crystal, symmetry, theory, result
ferrous niobate (FeNb2O6), P42/mnm, r²SCAN+U, hole eff. mass (c direction) 9.2 mₑ
S8Tl3Tm3U, R-3m, r²SCAN+rVV10, hole effective mass in the ab plane 4.2 mₑ
CsHfO3Rb, Cmcm, r²SCAN, "hole eff. mass (c direction) 1.2 mₑ; m*h,a 11 mₑ; hole mass along the b-axis 49 mₑ"
Na4Sc3VO8, R-3m, r²SCAN+U, hole effective mass in the ab plane 5.0 mₑ
Mg2CoTa2O8, C2/c, r²SCAN+U, mh at 2° to [001] 4.3 mₑ; hole mass along the b-axis 4.8 mₑ
BiBrSr4Te2, I4/mmm, r²SCAN+rVV10, hole effective mass in the ab plane 0.46 mₑ; hole eff. mass (c direction) 0.77 mₑ
BaO6SeW, P21/c, r²SCAN, "m*h,a 1.4 mₑ; hole mass along the b-axis 13 mₑ; hole effective mass perpendicular to the ab plane 30 mₑ"
Br6In2NaY, R3, r²SCAN+rVV10, hole effective mass in the ab plane 4.4 mₑ; hole eff. mass (c direction) 1.9 mₑ